Simulation summary

r²SCAN gives a neutral vacant Fe site in FeIr2 [P2_1/m] (24-atom cell) an average DOS within approximately ±0.4 eV of the Fermi level of 0.847 states/eV per atom, a degree of spin polarisation around E_F of 0.99 %, a total spin magnetic moment of the cell of 2.673 Bohr magnetons and a maximum spin magnetic moment on a single atom of 3.049 Bohr magnetons. r²SCAN predicts that Pd2AgCuIn [R3m] has an average DOS within approximately ±0.4 eV of the Fermi level of 0.455 states/eV per atom. r²SCAN predicts that Al on the Ni site in NbNi2Si2 [I4/mmm] (1 in 10) has an average DOS within approximately ±0.4 eV of the Fermi level of 0.397 states/eV per atom. GGA-PBEsol predicts that Ti4SiC2As [P-6m2] has an average DOS within approximately ±0.4 eV of the Fermi level of 0.455 states/eV per atom. vdW-DF3-opt2 predicts that Zr substituting for Hf (14-fold site) in Hf2NiCu3Al2 [P3m1] (1 in 8) has an average DOS within approximately ±0.4 eV of the Fermi level of 0.448 states/eV per atom. HSEsol predicts that a neutral vacant Se site in NbSiSe [P4/nmm] (48-atom cell) has an average DOS within approximately ±0.4 eV of the Fermi level of 0.339 states/eV per atom. HSE predicts that Os substituting for Fe in Sc3FeC3 [Cmcm] (1 in 4) has an average DOS within approximately ±0.4 eV of the Fermi level of 0.204 states/eV per atom, a degree of spin polarisation around E_F of 31.07 %, a total spin magnetic moment of the cell of 9.861 Bohr magnetons and a maximum spin magnetic moment on a single atom of 2.946 Bohr magnetons. HSE gives Fe11Ni2Co2Pt [P4/mmm] (middle pair) an average DOS within approximately ±0.4 eV of the Fermi level of 0.265 states/eV per atom, a degree of spin polarisation around E_F of -9.66 %, a total spin magnetic moment of the cell of 39.75 Bohr magnetons and a maximum spin magnetic moment on a single atom of 3.299 Bohr magnetons. GGA-PBEsol predicts that Si substituting for Al (site 3 of 5) in Ba2Al7Ge [P-4m2] (1 in 28) has an average DOS within approximately ±0.4 eV of the Fermi level of 0.291 states/eV per atom. GGA-PBEsol gives Y8Co3IrPd2 [Pm] an average DOS within approximately ±0.4 eV of the Fermi level of 0.602 states/eV per atom and a mixing enthalpy with respect to R-3m Y4Ir2Pd and R-3m Y4Co2Pd of 2.157 meV atom⁻¹. HISS predicts that a neutral Al-on-Nb antisite (14-fold site) in Nb3Ru4Al [P4/mmm] (32-atom cell) has an average DOS within approximately ±0.4 eV of the Fermi level of 0.441 states/eV per atom. GGA-PBEsol gives the neutral Sn self-interstitial in Au3In4Sn2 [P-3m1] (36-atom cell) an average DOS within approximately ±0.4 eV of the Fermi level of 0.363 states/eV per atom. WC gives A15 V3Pd an average DOS within approximately ±0.4 eV of the Fermi level of 1.356 states/eV per atom. r2SCAN+D3(BJ) predicts that a neutral vacant Sc site (site 1 of 3) in Sc5As4Se [Immm] (30-atom cell) has an average DOS within approximately ±0.4 eV of the Fermi level of 0.133 states/eV per atom. SOGGA predicts that Si on the Ge site in Ca3PdGa3Ge2 [P31m] (1 in 6) has an average DOS within approximately ±0.4 eV of the Fermi level of 0.342 states/eV per atom. r2SCAN+D3(BJ)+SOC predicts that Ca2CuO3 [Immm] has an average DOS within approximately ±0.4 eV of the Fermi level of 0.122 states/eV per atom.